{"formula": "polar orthorhombic (Pca21) Hf0.5Zr0.5O2 with Ba on 3.12% of the cation sites and compensating vacancies on 1.56% of the O sites", "case": "(111) film at -3% biaxial strain, one quasi-random Zr16Hf15BaO63 cell, uniform polarization reversal through the tetragonal structure", "xc": "r2SCAN+rVV10", "remark": "not checked against measurements; the tetragonal structure is distorted; the reversed state isn't stable", "barrier to reach the tetragonal phase [meV per formula unit]": 24.2}